DFT results

Task: estimate the r²SCAN result for an In atom (bonded to 6 O; to 5 O without the defect; 2.83 Å from the defect) at interstitial H (charge -1; as a hydroxyl; nearest metals In at 2.7 Å, In at 2.8 Å, In at 2.8 Å, Ga at 2.8 Å and Ga at 2.9 Å) in InGaZnO4 (amorphous, low density, 4.75 g/cm³) (remark: such values missed their lab check, which had only other elements; a learned potential made the glass; it may ionize in a larger cell; metals trap two of the electrons, and in HSE06 such forms are almost never as stable as charge +1; includes a lasting rearrangement of the glass).
Answer: C_Q (e²qQ/h) of ¹¹⁵In 273 MHz and EFG asymmetry parameter η 0.25

Task: estimate the PBEsol on HSE06 geometries result for a vacancy of Si next to interstitial H in diamond cubic Si [Fd-3m] (charge 0, spin 1/2, about Cs symmetry, nucleus: Si with 4 Si at 2.36 Å, 5.9 Å from the atom with the most spin, mean of 2 alike) (remark: the isotropic part lacks core polarization).
Answer: A_iso(²⁹Si) -14.0 MHz and axial component b of the ²⁹Si hyperfine tensor (A∥ = a + 2b) -2.01 MHz